First-principles data

Q: What does DFT-PBEsol give for W2RuNi (P4/mmm) (remark: without LO-TO splitting)?
A: The highest Γ-point phonon frequency is 241 cm⁻¹.